Calculations on the etch reaction LaF3(s) + 2 CF3COOH(g) → LaF(CF3COO)2(g) + 2 HF(g) of LaF$_{3}$(s) (P-3c1) with rev-vdW-DF2//r²SCAN+rVV10 (remark: only r2SCAN+rVV10 has a lab check's verdict) yield an overall reaction energy per atom removed of 3.65 eV.
Calculations on the ligand transfer F* + CCl4 → Cl* + CFCl3, which hands Cl to a top Al atom (originally bonded to 4 F and 2 O) on amorphous-state AlOF (1.39 nm² cell) with RPBE//r²SCAN+rVV10 (remark: not checked against measurements; includes a rearrangement after desorption; one site of one small amorphous model; the starting site has a lower form) yield a desorption energy (E$_{des}$) of the gas-phase product of -1.46 eV.
With rev-vdW-DF2, we obtain for conversion of the ring species cyclo[CH(O)CH$_{2}$CH$_{2}$CHCHCH$_{2}$CH$_{2}$CH]* to cyclo[C(O)CH$_{2}$CH$_{2}$CHCHCH$_{2}$CH$_{2}$CH]* with release of H* onto Pt(111) (remark: not checked against measurements) a ΔE$_{rxn}$ (species adsorbed separately) of -0.88 eV.
Calculations on an antipolar Pbca Hf$_{0.5}$Zr$_{0.5}$O$_{2}$ (100) slab in vacuum (6 cation layers) (indexed on a 10.0 × 5.2 × 5.1 Å cell, Hf and Zr in alternate planes, with 4 H2O taken up on each face per 27 Å² cell) with HSE06 on r²SCAN+rVV10 geometries (remark: not checked against measurements; the bare film is only metastable; some molecules are loosely bound and turn easily; sensitive to the arrangement of H) yield an IE shift vs. bare film (from bulk E$_{v}$, avg. of both faces) of 0.19 eV.
Calculations on the surface step Al(hfac)* → Al* + hfac* on Rh(100) (hfac: hexafluoroacetylacetonate) with rev-vdW-DF2 (remark: this method missed its lab check; a lower path, on which other bonds change too, may exist) yield an activation energy from the adsorbed reactant of 1.26 eV.
With rev-vdW-DF2, we obtain for an isolated Au adatom on a freestanding 2H-phase WSe$_{2}$ monolayer biaxially stretched by 4% (remark: its spin or shape changed in this method; such values missed their lab check) a charge-state transition level (+1/0) referenced to the VBM of 0.02 eV, a charge-state transition level (+1/0) under the CBM of 1.07 eV, an absolute (+1/0) transition level (vacuum level = 0) of -5.40 eV, a charge-state transition level (0/-1) referenced to the VBM of 1.16 eV, a charge-state transition level (0/-1) under the CBM of -0.07 eV and an absolute (0/-1) transition level (vacuum level = 0) of -4.26 eV.
With DD-r²SCAN, we obtain for the nitrogen–hydrogen complex (N$_\text{O}$–H$_\text{i}$) in cubic In$_{2}$O$_{3}$ (net spin 1 μB at charge +1 and 0 μB at charge 0, in a metastable form at charge 0) (remark: one charge is never the lowest (negative U); the host also self-traps holes; such barriers missed their lab check, and real ones can be far lower) a classical h⁺ capture barrier (CCD curve crossing, q$_{initial}$ = 0) of 0.50 eV and a Marcus barrier for valence-band hole capture by the 0 charge state of 0.22 eV.
With r²SCAN molecular dynamics, we obtain for the recoil ejection of O from the surface of initially adsorbate-free Ru(0001) slab with O added at an areal density of 11.9 nm⁻² (kick along the outward normal to the O atom, which has 3 O-Ru bonds to the surface and is outermost, 0.76 nm² cell at 0 K, one trajectory after a recoil of 5.392 eV) an O kinetic energy perpendicular to the surface at 7.06 fs of 3.66 eV, an O kinetic energy perpendicular to the surface at 16.97 fs of 1.40 eV, an O kinetic energy perpendicular to the surface at 32.61 fs of 0.63 eV and an O kinetic energy perpendicular to the surface at 53.61 fs of 0.36 eV.
Calculations on Ru$_{48}$W$_{12}$N$_{40}$ as a non-crystalline solid (melt-quenched) with LDA on PBEsol geometries (remark: a learned potential made the glass) yield a density of states at the Fermi level of 0.61 states/(eV atom).
With r2SCAN, we obtain for an O atom (bonded to 1 In and 2 Ga; 3.83 Å from the defect) at interstitial H (charge -1; as H on metal; nearest metals In at 1.7 Å, Ga at 2.6 Å, In at 2.7 Å, Ga at 2.8 Å and Zn at 2.8 Å) in a-In–Ga–Zn–O with cation ratio In:Ga:Zn = 1:4:1 (remark: such values missed their lab check; a learned potential made the glass; usually not the lowest form at this charge) a ¹⁷O quadrupolar coupling constant C_Q of 6.61 MHz and a quadrupole asymmetry parameter η of 0.51.
With HSE06-D3(BJ)//r²SCAN+rVV10, we obtain for the reaction N-H* + Ti(NMe2)4 → N-Ti(NMe2)3* + HNMe2 (first ligand exchange) on AlN(10-10), with one NH2 on each top Al and one H on each top N (0.93 nm² cell) (remark: other bonds change too) a computed thin-slab E$_{g}$ including surface states after reaction and desorption of any gaseous byproduct of 2.96 eV, a highest occupied level of the slab relative to the vacuum level after the reaction and removal of any gaseous product of -4.42 eV and a slab LUMO energy relative to vacuum after the reaction step (any gaseous product removed) of -1.47 eV.
With r²SCAN molecular dynamics, we obtain for the recoil ejection of Si(OH)2 from the surface of a-SiO$_{2}$, 2.1 –OSiMe3 + 2.1 –OH per nm² (kick along the outward normal to the group Si(OH)2 as a whole, which has 2 Si-O bonds to the surface and whose Si lies 4.83 Å below the highest atom, 1.45 nm² cell at 0 K, one trajectory after a recoil of 17.43 eV, the departing fragment being the kicked atoms with any ligands that hung on them, less any that have broken away) (remark: may be off, as the trajectory didn't conserve energy well; a learned potential made the glass) a fragment rise at 340.7 fs of 6.50 Å, a fragment rise at 395.72 fs of 7.01 Å, a fragment rise at 454.26 fs of 7.50 Å and a fragment rise at 501.87 fs of 8.01 Å.